First-principles data

ScCu9Al2 (C2/m) by BEEF-vdW → density of states within about 0.4 eV of the Fermi level 0.466 states/eV per atom
La2I5 (P21/m) by HSE06 hybrid DFT → computed band gap 0.00 eV
Ti2Pd3Au4 (C2/m) by r2SCAN meta-GGA → density 13.91 g/cm³, mean distance to the nearest neighbour 2.733 Å, lattice constant a 9.133 Å, lattice constant b 3.918 Å, lattice constant c 8.555 Å, β of the conventional cell 110.2 °
Pt5NiCu4 (P4/mmm) by EAM (force field) → bulk modulus 198 GPa
In4Al3P2As5 (P1), Sn atom occupying an As lattice site (SnAs) (site 2 of 5), 1 in 10 by HSE06 hybrid DFT → computed widest gap near the Fermi level 0.574 eV, computed gap between filled and empty levels 0.000 eV
In2Al2P3As (P3m1), Sn substituting for Al (next to 1 As and 3 P), 1 in 8 by DFT (PBEsol) (remark: doubtful: the moment doesn't fit the electron count, so bands are partly filled on this k-mesh) → net spin moment of the cell 0.556 μB, largest spin moment on one atom 0.085 μB
HfZrSe3Te (P-3m1), neutral missing Zr atom (VZr), 36-atom cell by HSE06+D3(BJ) → density of states within about 0.4 eV of the Fermi level 0.086 states/eV per atom
BaSr2RhO5 (Immm), (010) facet, 5.9 Å film by HSE06 hybrid DFT → net magnetic moment 0.11 μB per atom